Task: estimate the PBE0-D3(BJ)//ωB97X-D3(BJ) result for the gas-phase dissociation LaCl2(NEt2) → LaCl2 + NEt2 (remark: not checked against measurements).
Answer: D_0 3.60 eV

Q: What does harmonic transition-state theory on r2SCAN+rVV10//rev-vdW-DF2 give for the reaction Cu(CH3)* → Cu* + CH3* on Al/Cu-terminated θ-CuAl2(101) (remark: the same calculation in rev-vdW-DF2 missed its lab check on barriers)?
A: The log10 k_fwd (s⁻¹) at 200 °C is 12.1, the log10 k_fwd (s⁻¹) at 300 °C is 12.2, the log10 k_fwd (s⁻¹) at 400 °C is 12.3 and the log10 of the reverse rate constant in s⁻¹ at 300 °C, per site at unit coverages is 9.8.

Q: What does r²SCAN give for the (B_{Ga} + As_{N}) complex in gallium mononitride (GaN) (charge +4, C1 symmetry, local vibrational mode: the 4th highest of 5 found about its light atoms, in a phonon gap) (remark: further local modes may be missing)?
A: The fraction of the mode's kinetic energy on one N atom 1.47 Å from the defect B atom is 0.47, the fractional contribution of the defect's boron atom to the kinetic energy of the mode is 0.30, the fraction of the mode's kinetic energy on one N atom 1.44 Å from the defect B atom is 0.04 and the angle of the mode eigenvector to the crystallographic c axis at the defect's boron atom is 78 deg.

Q: What does ωB97M-V/SMD//B3LYP-D4 with no outer waters give for the aqueous conversion of [Ag(C10H12N2O8)(H2O)]³⁻ (roughly trigonal bipyramidal, singlet, ligand bound by 2 amine N and 2 carboxyl O) to [Ag(C10H12N2O8)]³⁻ (trigonal prismatic, singlet, ligand bound by 2 amine N and 4 carboxyl O) (balanced by liquid water; ligand, in any protonation state: ethylenediaminetetraacetate) (remark: not checked against measurements)?
A: The standard Gibbs energy difference (products − reactants) at 25 °C is -9.1 kJ/mol.

Q: What does r²SCAN give for an In atom (neighbours O at 2.03, 2.13, 2.21, 2.24, 2.36 and 2.43 Å; nearest metal Ga at 3.07 Å) in amorphous In-Ga-O with In:Ga = 1:5 (defect-free, quenched sample 8) (remark: not checked against measurements; a learned potential made the glass)?
A: The In 1s binding energy shift without final-state effects, relative to the In average in the defect-free film is 0.32 eV.

Q: What does RPBE at r2SCAN's lattice give for the (Fᵢ + Mg_{Si}) complex in 4H-carborundum (4H polytype, charge +1, C1 but nearly Cs symmetry) (remark: the ground state's spin is unsure)?
A: The F-C bond distance at the defect site is 1.462 Å and the Mg-F bond distance at the defect site is 1.788 Å.

Q: What does r²SCAN give for an O atom (bonded to 4 Zn; 3.03 Å from the defect) at an O vacancy (charge +2; the missing O was bonded to 1 In and 3 Zn; nearest metals Zn at 2.2 Å, In at 2.3 Å, Zn at 2.3 Å, Zn at 2.5 Å and Zn at 3.3 Å) in amorphous In-Zn-O with In:Zn = 1:5 (remark: such values missed their lab check; a learned potential made the glass; the sign means little, as η is near 1)?
A: The ¹⁷O quadrupole coupling constant (C_Q) is 1.84 MHz and the quadrupolar asymmetry parameter ηQ is 0.90.

Task: estimate the rev-vdW-DF2 result for an ordered monolayer of the carboxylic acid C11H5F17O2 (R-COOH → RCOO* + H*, R = 1H,1H,2H,2H-perfluorodecyl, H* on a surface anion) on pristine MgO(100) (2.84 molecules per nm², 1 per cell) (remark: this kind of calculation missed its lab check; such tilts were far too large).
Answer: tail-group tilt (from surface normal) 47 deg

Task: estimate the rev-vdW-DF2 result for Mo(PF₃)₆* → Mo(PF₃)₅* + PF₃* on Mo(110) precovered with 3.4 I atoms/nm² (1.75 nm² cell) (remark: this method missed its lab check on clean surfaces' barriers; an adsorbed state may be short-lived; the barrier may be too high, as the path starts above the reactants' lowest state; only an estimate, as no saddle converged).
Answer: reverse Ea relative to isolated adsorbed products 3.79 eV

Task: estimate the r²SCAN result for Si substituting for Mo at the coincidence interface of tetragonal MoSi2(110) with O-terminated α-quartz SiO2(0001) (substituting for Mo 0.5 Å from the interface plane, one antisite atom per 1.59 nm², matched at 9:7 surface cells, rotated by 19°, SiO2 strained by 4.4% and 4%) (remark: not checked against measurements; an idealized interface, with no sites tried inside the SiO2; the partner has distorted).
Answer: segregation energy from substitutional solution in the MoSi₂ bulk (negative when the solute is bound) -5.75 eV

Q: What does r²SCAN give for Fᵢ in hexagonal tantalum diboride (TaB₂) (#191) (most stable site, F next to 1 B, F taken from F2 gas) (remark: not checked against measurements; the real crystal is probably full of vacancies, unlike this ideal one)?
A: The energy of solution ΔE_sol (ZPE not included) is 3.27 eV and the heat of solution with zero-point correction is 3.32 eV.

Task: estimate the r²SCAN result for the (Hᵢ + Sr_{Hf}) complex in orthorhombic hafnium(IV) oxide (HfO₂) (#29) (charge -3, C1 symmetry, local vibrational mode: the 3rd highest of 3).
Answer: harmonic frequency shift on replacing the defect's hydrogen with deuterium -295.5 1/cm and harmonic isotopic frequency ratio ω_H/ωD (D substituted for the H atom of the defect) 1.347

Task: estimate the GGA-PBEsol result for Nb at the coincidence interface of Cu(111) with N-terminated WC-type TaN(0001) (one solute atom per 0.66 nm², matched at 4:3 surface cells, rotated by 30°, TaN strained by -0.6% and -0.6%) (remark: the same calculation in r2SCAN missed its lab check; an idealized interface, with no sites tried inside the TaN; may depend strongly on the coverage; the two sides sheared, so it depends on the coverage; the fracture surfaces are metastable).
Answer: solute-induced change in the work of separation per solute atom in the Rice-Wang model, solute on the Cu side after fracture (negative = embrittling) 2.87 eV

Q: What does r²SCAN give for an O vacancy near the interface of amorphous SiO2 on β-Ga2O3(010) (0.9 Å into the β-Ga2O3 from interface 1, at a site bonded to 3 Ga) (remark: one site in one model; the same calculation in HSE06 missed its lab check)?
A: The (+2/0) charge transition level above the VBM of β-Ga₂O₃ is 1.90 eV.

Task: estimate the r²SCAN result for a Zn atom (bonded to 4 O; 3.25 Å from the defect) at an O vacancy (charge +2; the missing O was bonded to 2 Ga and 1 Zn; nearest metals Ga at 1.9 Å, Zn at 2.3 Å, Ga at 2.6 Å, Zn at 3.2 Å and Zn at 3.2 Å) in a-In–Ga–Zn–O with cation ratio In:Ga:Zn = 1:2:1 (remark: such values missed their lab check; a learned potential made the glass; the sign means little, as η is near 1).
Answer: ⁶⁷Zn quadrupole coupling constant (C_Q) 27.9 MHz and quadrupolar asymmetry parameter ηQ 1

Q: What does r²SCAN give for brittle cleavage along a (111) sheet of Te solutes occupying Ir lattice sites in cubic iridium (Ir) (#225) (3.91 Te per nm² or 1 per 4 primitive cells of the plane, neutral cell, cut between atomic planes 2.22 Å apart, with Te on the relaxed surface after cleaving)?
A: The WF (of the face with Te) is 4.73 eV.